Calculated properties

Cu4 Sn2 Ti3 [#189]
functional: DFT (r2SCAN)
bulk modulus K: 129 GPa

C2 O6 V1 [#14]
functional: r2SCAN+U
bulk modulus K: 32 GPa

La4MgAgZn2 [R-3m]
functional: DFT (r2SCAN)
bulk modulus K: 46 GPa

Fe2 Nb1 O9 Sr3 [#164]
functional: r2SCAN+U
bulk modulus K: 169 GPa

Cs1 Np1 O8 S2 [#14]
functional: DFT (r2SCAN)
bulk modulus K: 32 GPa

Cu1 Nb6 Pt1 [#200]
functional: DFT (r2SCAN)
bulk modulus K: 197 GPa

Al1 Mg1 O5 P1 [#14]
functional: DFT (r2SCAN)
bulk modulus K: 105 GPa

Fe2Sb3 [R-3c]
functional: DFT (r2SCAN)
bulk modulus K: 69 GPa

Cu1 La2 Pt4 Zn3 [#115]
functional: DFT (r2SCAN)
bulk modulus K: 123 GPa

O3 W1 [#113]
functional: DFT (r2SCAN)
bulk modulus K: 138 GPa
experimental value: O3 W1 (P21/c): bulk modulus = 27 GPa

Al1 F4 H4 N1 [#135]
functional: r2SCAN+rVV10
bulk modulus K: 61 GPa

Ba2 S4 Sn1 [#33]
functional: r2SCAN+rVV10
bulk modulus K: 36 GPa